First-principles data

1. Ge₇C (P4̄3m): PBE formation energy from the elements 0.30 eV/atom
2. Ta5Si3 (Fmmm), Sb substituting for Si (10-fold site), 1 in 12: optB88-vdW (remark: doubtful: it includes the strain energy of another functional's geometry) ΔE_sub 2.07 eV